Simulation summary

GaPt2Zn (I4/mmm) | MS2 | DOS within ~0.2 eV of EF: 0.218 states/eV per atom | average vF: 10.90 10⁵ m/s
SnAg2SrGe (Imm2) | r²SCAN | DOS within ~0.2 eV of EF: 0.262 states/eV per atom